DFT results

Formula	Case	Method	Remark	Result
hydroxylated α-cristobalite SiO₂(101) with 4.9 single silanols per nm²	reaction O-Si(OEt)3* → O-SiH(OEt)2* + MeCH=O (β-hydride elimination; following O-H* + Si(OEt)4 → O-Si(OEt)3* + EtOH; the grafted Si is bonded to one O of the surface), 1.63 nm² cell	transition-state theory on rev-vdW-DF2//r2SCAN+rVV10	not checked against measurements	log10 of the rate constant in s⁻¹ at 100 °C -26.6; log10 of the rate constant in s⁻¹ at 200 °C -18.2; log10 of the rate constant in s⁻¹ at 300 °C -12.7; log10 of the rate constant in s⁻¹ at 400 °C -8.9
Si(100)-2×1 with the dangling bond of every dimer atom saturated by one F	etch step (*O)(*Si)(*SiF)SiF + HF(g) → (*O)(*Si)SiF2 + *SiHF (HF breaking the Si-Si dimer bond; O inserted in one of its back bonds), 1.18 nm² cell	transition-state theory on HSE06-D3(BJ)//r2SCAN+rVV10	r2SCAN+rVV10 missed its lab check on barriers	log10(k/s⁻¹) for barrier crossing from the adsorbed state at 25 °C -14.9; log10(k/s⁻¹) for barrier crossing from the adsorbed state at 250 °C -3.3; log10(k/s⁻¹) for barrier crossing from the adsorbed state at 600 °C 2.9
β-Si3N4(0001) with 6.0 NH2 and 6.0 NH per nm²	etch step (*N)2(*NH)SiF + HF(g) + iPrOH(g) → (*N)2SiF2···*NH2 + CH3(CH(CH3)(OH))(g) (HF adding across the Si-N back bond (to *NH), with iPrOH as the proton's relay), 1.50 nm² cell	transition-state theory on RPBE//r2SCAN+rVV10	r2SCAN+rVV10 missed its lab check on barriers	log10(k/s⁻¹) from the adsorbed state at 25 °C -10.6; log10(k/s⁻¹) from the adsorbed state at 250 °C -0.7; log10(k/s⁻¹) from the adsorbed state at 600 °C 4.6
Ge(111):H (1 H per top Ge)	etch step (*Ge)GeF3 + HF(g) + HF(g) → *GeH + GeF4(g) + HF(g) (HF breaking the last Ge-Ge back bond, with a second HF as the proton's relay; once the site has reacted with 2 HF), 1.25 nm² cell	transition-state theory on RPBE//r2SCAN+rVV10	r2SCAN+rVV10 missed its lab check on barriers; other bonds change too	log10(k/s⁻¹) for barrier crossing from the adsorbed state at 25 °C -26.8; log10(k/s⁻¹) for barrier crossing from the adsorbed state at 250 °C -10.5
α-phase Al₂O₃(0001) surface after hydroxylation, with an areal density of bridging OH of 15.3 nm⁻²	reaction O-AlEt2* + H2O2 → O-AlEt(OEt)* + H2O (oxidant's insertion; following O-H* + AlEt3 → O-AlEt2* + C2H6; the grafted Al is bonded to one O and one OH of the surface), 1.37 nm² cell	transition-state theory on ωB97M-V//r2SCAN+rVV10	not checked against measurements	log10(k/s⁻¹) from the adsorbed state at 300 °C 5.8; log10(k/s⁻¹) from the adsorbed state at 400 °C 6.7
H/Si₀.₅Ge₀.₅(100)-(2×1) with 1 H on every dimer atom	reaction Si-H* + ZrCp(NMe2)3 → Si-Zr(C5H5)(NMe2)2* + HNMe2 (ligand exchange on a hydrogen-ended surface), 1.22 nm² cell	transition-state theory on r2SCAN+rVV10	not checked against measurements; a lower path may exist; one random arrangement of the alloy	log10(k/s⁻¹) from the adsorbed state at 100 °C 5.7; log10(k/s⁻¹) from the adsorbed state at 200 °C 7.2; log10(k/s⁻¹) from the adsorbed state at 300 °C 8.1; log10(k/s⁻¹) from the adsorbed state at 400 °C 8.8